DFT results

Crystal & Symmetry & System & Method & Remark & Result \\
\hline
zinc-blende gallium(III) phosphide & - & hydrogen in an interstitial position (Hᵢ), net spin 1 μB at charge 0 and 0 μB at charge -1, in a metastable form at charge -1 & DD-r²SCAN & one charge is never the lowest (negative U); such values missed their lab check & relaxation energy in charge state 0, from the equilibrium geometry of charge state -1 0.26 eV; Huang–Rhys S of the final charge state 0 after a vertical transition at the geometry of charge state -1 14; accepting-mode phonon energy ħΩ for charge state 0, along the 0/-1 configuration coordinate 18 meV; relaxation energy in charge state -1, from the equilibrium geometry of charge state 0 0.25 eV; Huang–Rhys S of the final charge state -1 after a vertical transition at the geometry of charge state 0 13; accepting-mode phonon energy ħΩ for charge state -1, along the 0/-1 configuration coordinate 18 meV \\
monoclinic hafnium dioxide & - & lutetium-lutetium pair (LuHf–LuHf), net spin 0 μB at charge 0 and 1 μB at charge -1, in a metastable form at charge -1 & DD-r²SCAN & one charge is never the lowest (negative U); such values missed their lab check & relaxation energy in charge state -1, from the equilibrium geometry of charge state 0 4.53 eV \\
α-aluminium oxide & - & platinum in an interstitial position (Ptᵢ), net spin 0 μB at charge 0 and 1 μB at charge -1, in a metastable form at charge 0 & HISS & one charge is never the lowest (negative U); from an extrapolated curve; such values missed their lab check & relaxation energy in charge state -1, from the equilibrium geometry of charge state 0 2.63 eV \\
3C-carborundum & F4̄3m, cubic & iridium incorporated on the silicon sublattice (IrSi), net spin 0 μB at charge +1 and 1 μB at charge 0 & DD-r²SCAN & such values missed their lab check & relaxation energy in charge state +1, from the equilibrium geometry of charge state 0 0.31 eV; Huang–Rhys S of the final charge state +1 after a vertical transition at the geometry of charge state 0 4.3; accepting-mode phonon energy ħΩ for charge state +1, along the +1/0 configuration coordinate 62 meV; relaxation energy in charge state 0, from the equilibrium geometry of charge state +1 0.28 eV; Huang–Rhys S of the final charge state 0 after a vertical transition at the geometry of charge state +1 3.8; accepting-mode phonon energy ħΩ for charge state 0, along the +1/0 configuration coordinate 63 meV \\
HfZrO4 & Pc & Ta on Hf's site, net spin 0 μB at charge -3 and 1 μB at charge -4 & r2SCAN & one charge would lose its carrier to a band; such values missed their lab check & relaxation energy in charge state -3, from the equilibrium geometry of charge state -4 1.10 eV; Huang–Rhys S of the final charge state -3 after a vertical transition at the geometry of charge state -4 52; accepting-mode phonon energy ħΩ for charge state -3, along the -3/-4 configuration coordinate 17 meV; accepting-mode phonon energy ħΩ for charge state -4, along the -3/-4 configuration coordinate 12 meV \\
zincite (zinc(II) oxide) & - & selenium incorporated on the oxygen sublattice (SeO), net spin 1 μB at charge +1 and 0 μB at charge 0 & HSE06 & from an extrapolated curve; such values missed their lab check & relaxation energy in charge state +1, from the equilibrium geometry of charge state 0 0.50 eV; Huang–Rhys S of the final charge state +1 after a vertical transition at the geometry of charge state 0 16 \\
hexagonal La2O3 & P-3m1 & Cu on La's site, net spin 1 μB at charge -1 and 0 μB at charge -2 & DD-r²SCAN & it has rearranged away from the named sites; such values missed their lab check & relaxation energy in charge state -1, from the equilibrium geometry of charge state -2 1.73 eV; relaxation energy in charge state -2, from the equilibrium geometry of charge state -1 2.13 eV \\
ZB gallium(III) arsenide & - & selenium-vacancy pair (SeAs–VAs), net spin 1 μB at charge +1 and 0 μB at charge 0 & HISS & one charge is never the lowest (negative U); from an extrapolated curve; such values missed their lab check & relaxation energy in charge state +1, from the equilibrium geometry of charge state 0 0.65 eV \\
monoclinic zirconium oxide & P2₁/c, monoclinic & titanium incorporated on the zirconium sublattice (TiZr), net spin 0 μB at charge 0 and 1 μB at charge -1 & r2SCAN & such values missed their lab check & relaxation energy in charge state 0, from the equilibrium geometry of charge state -1 0.87 eV; Huang–Rhys S of the final charge state 0 after a vertical transition at the geometry of charge state -1 14; accepting-mode phonon energy ħΩ for charge state 0, along the 0/-1 configuration coordinate 54 meV; accepting-mode phonon energy ħΩ for charge state -1, along the 0/-1 configuration coordinate 51 meV \\
α-gallium(III) nitride & - & calcium-phosphorus pair (CaGa–PN), net spin 0 μB at charge +1 and 1 μB at charge 0, in a metastable form at charge +1 & HISS & it has rearranged away from the named sites; a lower electronic state was found; such values missed their lab check & relaxation energy in charge state +1, from the equilibrium geometry of charge state 0 1.50 eV; relaxation energy in charge state 0, from the equilibrium geometry of charge state +1 3.12 eV \\
diamond cubic elemental silicon & Fd3̄m, cubic & nitrogen-oxygen pair (Nᵢ–Oᵢ), net spin 1 μB at charge 0 and 0 μB at charge -1 & r2SCAN & one charge is never the lowest (negative U); such values missed their lab check & relaxation energy in charge state 0, from the equilibrium geometry of charge state -1 0.18 eV; Huang–Rhys S of the final charge state 0 after a vertical transition at the geometry of charge state -1 9.5; accepting-mode phonon energy ħΩ for charge state 0, along the 0/-1 configuration coordinate 19 meV; relaxation energy in charge state -1, from the equilibrium geometry of charge state 0 0.14 eV; Huang–Rhys S of the final charge state -1 after a vertical transition at the geometry of charge state 0 7.7; accepting-mode phonon energy ħΩ for charge state -1, along the 0/-1 configuration coordinate 18 meV \\
β-trisilicon tetranitride & - & boron-carbon pair (BSi–CSi), net spin 0 μB at charge -1 and 1 μB at charge -2 & HISS & the pair isn't bound at some charges; from an extrapolated curve; such values missed their lab check & relaxation energy in charge state -2, from the equilibrium geometry of charge state -1 2.81 eV; Huang–Rhys S of the final charge state -2 after a vertical transition at the geometry of charge state -1 59 \\
zircon-type ZrSiO₄ & - & oxygen vacancy defect (VO), net spin 0 μB at charge 0 and 1 μB at charge -1 & r2SCAN & from an extrapolated curve; such values missed their lab check & relaxation energy in charge state -1, from the equilibrium geometry of charge state 0 0.60 eV; Huang–Rhys S of the final charge state -1 after a vertical transition at the geometry of charge state 0 13 \\
InGaZnO4 & P2/m & Ga on Zn's site next to a vacancy of In, with its cations ordered, on the In site with 6 O neighbours at a mean 2.19 Å, net spin 1 μB at charge +1 and 2 μB at charge 0, in a metastable form at charge +1 & HISS & may be a broken-symmetry spin state; one charge is never the lowest (negative U); the same atoms are lower as another defect; such values missed their lab check & relaxation energy in charge state +1, from the equilibrium geometry of charge state 0 1.46 eV; Huang–Rhys S of the final charge state +1 after a vertical transition at the geometry of charge state 0 47; accepting-mode phonon energy ħΩ for charge state +1, along the +1/0 configuration coordinate 27 meV; relaxation energy in charge state 0, from the equilibrium geometry of charge state +1 1.54 eV; Huang–Rhys S of the final charge state 0 after a vertical transition at the geometry of charge state +1 44; accepting-mode phonon energy ħΩ for charge state 0, along the +1/0 configuration coordinate 32 meV \\
wurtzite aluminium nitride & - & sulfur-vacancy pair (SN–VAl), net spin 2 μB at charge 0 and 1 μB at charge -1, in a metastable form at charge -1 & DD-r²SCAN & such values missed their lab check & relaxation energy in charge state 0, from the equilibrium geometry of charge state -1 0.83 eV; Huang–Rhys S of the final charge state 0 after a vertical transition at the geometry of charge state -1 13; accepting-mode phonon energy ħΩ for charge state 0, along the 0/-1 configuration coordinate 58 meV; relaxation energy in charge state -1, from the equilibrium geometry of charge state 0 0.85 eV; Huang–Rhys S of the final charge state -1 after a vertical transition at the geometry of charge state 0 12; accepting-mode phonon energy ħΩ for charge state -1, along the 0/-1 configuration coordinate 62 meV \\
alpha-quartz silicon dioxide & - & hafnium-fluorine pair (Hf_{Si}–Fᵢ), net spin 0 μB at charge +1 and 1 μB at charge 0, in a metastable form at charge +1 & DD-r²SCAN & the same atoms are lower as another defect; a lower electronic state was found; such values missed their lab check & relaxation energy in charge state +1, from the equilibrium geometry of charge state 0 2.94 eV; relaxation energy in charge state 0, from the equilibrium geometry of charge state +1 5.35 eV \\
cubic BN (boron nitride) & F4̄3m, cubic & chromium incorporated on the boron sublattice (CrB), net spin 2 μB at charge +1 and 3 μB at charge 0 & r2SCAN & such values missed their lab check & relaxation energy in charge state +1, from the equilibrium geometry of charge state 0 0.61 eV; Huang–Rhys S of the final charge state +1 after a vertical transition at the geometry of charge state 0 8.7; accepting-mode phonon energy ħΩ for charge state +1, along the +1/0 configuration coordinate 59 meV; relaxation energy in charge state 0, from the equilibrium geometry of charge state +1 0.60 eV; Huang–Rhys S of the final charge state 0 after a vertical transition at the geometry of charge state +1 8.3; accepting-mode phonon energy ħΩ for charge state 0, along the +1/0 configuration coordinate 61 meV \\
cubic diamond (carbon) & - & substitutional rhenium dopant (ReC), net spin 2 μB at charge +1 and 1 μB at charge 0 & HSE06 & such values missed their lab check & relaxation energy in charge state +1, from the equilibrium geometry of charge state 0 0.04 eV; Huang–Rhys S of the final charge state +1 after a vertical transition at the geometry of charge state 0 0.40; accepting-mode phonon energy ħΩ for charge state +1, along the +1/0 configuration coordinate 90 meV; relaxation energy in charge state 0, from the equilibrium geometry of charge state +1 0.04 eV; Huang–Rhys S of the final charge state 0 after a vertical transition at the geometry of charge state +1 0.40; accepting-mode phonon energy ħΩ for charge state 0, along the +1/0 configuration coordinate 91 meV \\
alpha-SnO & P4/nmm & vacancy of O, net spin 0 μB at charge +2 and 1 μB at charge +1 & HSE06 & one charge is never the lowest (negative U); from an extrapolated curve; such values missed their lab check & relaxation energy in charge state +1, from the equilibrium geometry of charge state +2 0.64 eV; Huang–Rhys S of the final charge state +1 after a vertical transition at the geometry of charge state +2 34 \\
β-gallia & - & calcium-vacancy pair (CaGa–VGa), on the Ga site with 4 O neighbours at a mean 1.84 Å and the Ga site with 6 O neighbours at a mean 2.00 Å, net spin 2 μB at charge 0 and 1 μB at charge -1 & DD-r²SCAN & the same atoms are lower as another defect; such values missed their lab check & relaxation energy in charge state 0, from the equilibrium geometry of charge state -1 1.30 eV; Huang–Rhys S of the final charge state 0 after a vertical transition at the geometry of charge state -1 34; accepting-mode phonon energy ħΩ for charge state 0, along the 0/-1 configuration coordinate 33 meV; relaxation energy in charge state -1, from the equilibrium geometry of charge state 0 1.41 eV; Huang–Rhys S of the final charge state -1 after a vertical transition at the geometry of charge state 0 34; accepting-mode phonon energy ħΩ for charge state -1, along the 0/-1 configuration coordinate 36 meV \\
bixbyite indium sesquioxide & - & cobalt incorporated on the indium sublattice (CoIn), on the In site with 6 O neighbours at a mean 2.18 Å, net spin 1 μB at charge +1 and 2 μB at charge 0, in a metastable form at charge 0 & r2SCAN & a lower electronic state was found; such values missed their lab check & relaxation energy in charge state +1, from the equilibrium geometry of charge state 0 0.87 eV; Huang–Rhys S of the final charge state +1 after a vertical transition at the geometry of charge state 0 20; accepting-mode phonon energy ħΩ for charge state +1, along the +1/0 configuration coordinate 38 meV; relaxation energy in charge state 0, from the equilibrium geometry of charge state +1 0.91 eV; Huang–Rhys S of the final charge state 0 after a vertical transition at the geometry of charge state +1 23; accepting-mode phonon energy ħΩ for charge state 0, along the +1/0 configuration coordinate 34 meV \\
B1 magnesia & - & nickel incorporated on the magnesium sublattice (NiMg), net spin 1 μB at charge +1 and 2 μB at charge 0 & DD-r²SCAN & such values missed their lab check & relaxation energy in charge state +1, from the equilibrium geometry of charge state 0 1.28 eV; Huang–Rhys S of the final charge state +1 after a vertical transition at the geometry of charge state 0 19; accepting-mode phonon energy ħΩ for charge state +1, along the +1/0 configuration coordinate 59 meV; relaxation energy in charge state 0, from the equilibrium geometry of charge state +1 1.66 eV; Huang–Rhys S of the final charge state 0 after a vertical transition at the geometry of charge state +1 24; accepting-mode phonon energy ħΩ for charge state 0, along the +1/0 configuration coordinate 63 meV \\
wurtzite BeO & P63mc & F on O's site, net spin 1 μB at charge -2 and 0 μB at charge -3, in a metastable form at charge -2 & HISS & it has rearranged away from the named sites; one charge is never the lowest (negative U); such values missed their lab check & relaxation energy in charge state -2, from the equilibrium geometry of charge state -3 2.41 eV; relaxation energy in charge state -3, from the equilibrium geometry of charge state -2 2.22 eV \\
cubic boron monoarsenide & F4̄3m, cubic & iridium incorporated on the boron sublattice (IrB) & r²SCAN with HSE06 band edges & unreliable, as a larger cell changes the relaxation energy greatly & lattice relaxation energy for electron capture by the +1 charge state 0.30 eV; mean energy of the phonons coupled to electron capture by a center of charge +1 34 meV \\
rutile titania & - & iridium incorporated on the titanium sublattice (IrTi), net spin 2 μB at charge +3 and 3 μB at charge +2 & HSE06 & the spin is unsure; depends on the cell's size; such values missed their lab check & relaxation energy in charge state +3, from the equilibrium geometry of charge state +2 0.61 eV; Huang–Rhys S of the final charge state +3 after a vertical transition at the geometry of charge state +2 11; accepting-mode phonon energy ħΩ for charge state +3, along the +3/+2 configuration coordinate 43 meV; relaxation energy in charge state +2, from the equilibrium geometry of charge state +3 0.63 eV; Huang–Rhys S of the final charge state +2 after a vertical transition at the geometry of charge state +3 11; accepting-mode phonon energy ħΩ for charge state +2, along the +3/+2 configuration coordinate 44 meV \\
α-quartz germanium oxide & - & sulfur incorporated on the oxygen sublattice (SO), net spin 1 μB at charge +1 and 0 μB at charge 0 & HISS & the same atoms are lower as another defect; such values missed their lab check & relaxation energy in charge state +1, from the equilibrium geometry of charge state 0 1.04 eV; Huang–Rhys S of the final charge state +1 after a vertical transition at the geometry of charge state 0 28; accepting-mode phonon energy ħΩ for charge state +1, along the +1/0 configuration coordinate 30 meV; relaxation energy in charge state 0, from the equilibrium geometry of charge state +1 1.10 eV; Huang–Rhys S of the final charge state 0 after a vertical transition at the geometry of charge state +1 27; accepting-mode phonon energy ħΩ for charge state 0, along the +1/0 configuration coordinate 34 meV \\
rutile stannic oxide & P4₂/mnm, tetragonal & magnesium incorporated on the tin sublattice (MgSn), net spin 2 μB at charge 0 and 1 μB at charge -1 & HISS & such values missed their lab check & relaxation energy in charge state 0, from the equilibrium geometry of charge state -1 1.39 eV; Huang–Rhys S of the final charge state 0 after a vertical transition at the geometry of charge state -1 42; accepting-mode phonon energy ħΩ for charge state 0, along the 0/-1 configuration coordinate 29 meV; relaxation energy in charge state -1, from the equilibrium geometry of charge state 0 1.47 eV; Huang–Rhys S of the final charge state -1 after a vertical transition at the geometry of charge state 0 40; accepting-mode phonon energy ħΩ for charge state -1, along the 0/-1 configuration coordinate 33 meV \\
aluminum antimonide AlSb & F-43m & Bi dopant on an Al site & r²SCAN+rVV10 with HSE06 band edges & unreliable, as a larger cell changes the relaxation energy greatly & lattice relaxation energy for electron capture by the +1 charge state 0.14 eV; mean energy of the phonons coupled to electron capture by a center of charge +1 28 meV \\
cubic zinc(II) selenide & - & hydrogen in an interstitial position (Hᵢ), net spin 1 μB at charge 0 and 0 μB at charge -1 & HSE06 & one charge is never the lowest (negative U); such values missed their lab check & relaxation energy in charge state 0, from the equilibrium geometry of charge state -1 0.83 eV; Huang–Rhys S of the final charge state 0 after a vertical transition at the geometry of charge state -1 63; accepting-mode phonon energy ħΩ for charge state 0, along the 0/-1 configuration coordinate 13 meV; relaxation energy in charge state -1, from the equilibrium geometry of charge state 0 0.99 eV; Huang–Rhys S of the final charge state -1 after a vertical transition at the geometry of charge state 0 53; accepting-mode phonon energy ħΩ for charge state -1, along the 0/-1 configuration coordinate 18 meV \\
bixbyite yttrium(III) oxide & - & silicon incorporated on the yttrium sublattice (SiY), on the Y site with 6 O neighbours at a mean 2.28 Å, net spin 1 μB at charge +2 and 0 μB at charge +1 & DD-r²SCAN & such values missed their lab check & relaxation energy in charge state +2, from the equilibrium geometry of charge state +1 1.31 eV; Huang–Rhys S of the final charge state +2 after a vertical transition at the geometry of charge state +1 35; accepting-mode phonon energy ħΩ for charge state +2, along the +2/+1 configuration coordinate 33 meV; relaxation energy in charge state +1, from the equilibrium geometry of charge state +2 1.40 eV; Huang–Rhys S of the final charge state +1 after a vertical transition at the geometry of charge state +2 35; accepting-mode phonon energy ħΩ for charge state +1, along the +2/+1 configuration coordinate 35 meV \\
tetragonal ordered Ge₀.₂₅Si₀.₇₅ & P4̄m2, tetragonal & rhodium incorporated on the silicon sublattice (RhSi), an ordered alloy, on the 1c site with 4 Si neighbours at a mean 2.36 Å & DD-RSH-CAM & a charge may not be stable; unreliable, as a larger cell changes the relaxation energy greatly; this method missed its lab check on levels & relaxation energy for hole capture in charge state 0 0.24 eV; avg. phonon energy (h⁺ capture at q = 0) 29 meV \\